Simulation summary

| Compound | Symmetry | Case | Theory | Remark | Result |
|---|---|---|---|---|---|
| YGaAlN3 | Cm | -0.75% uniaxial strain along [001] | PET-MAD-S 1.6+D3(BJ) (machine-learned potential) | - | E(ε) − E(0) 0.417 meV/atom; uniaxial stress σ (positive in tension) -1.464 GPa |
| RuVO₄ (ruthenium vanadium oxide) | P4̄2₁m, No. 113 | - | r2SCAN | - | calculated band gap 0.00 eV |
| AgNiAsCl | R3m, No. 160 | external pressure of 5 GPa | PBEsol | - | atomic volume 16.3 Å^3/atom |
| CoNi₃Ge₂Si₂ | Pm, No. 6 | - | PBEsol | - | electronic density of states near the Fermi level (within about 0.2 eV) 0.282 states/eV per atom |
| VNbO₄ (vanadium niobium oxide) | Pmmm, No. 47 | magnetic ordering: ferromagnetic | PBE | - | magnetic moment 0.28 μB/atom |
| Ga₃PAs₂ | P3m1, No. 156 | - | r2SCAN | doubtful: it includes the strain energy of another functional's geometry | E_form -0.46 eV atom⁻¹ |
| RuNb₃O₈ (ruthenium niobium oxide) | R3̄, No. 148 | - | SevenNet-0 (machine-learned potential) | - | incompressibility 223 GPa |
| BiGaS₃ (bismuth gallium sulfide) | R3c, No. 161 | - | PET-OMAD-S (machine-learned potential) | - | E_form -0.43 eV atom⁻¹ |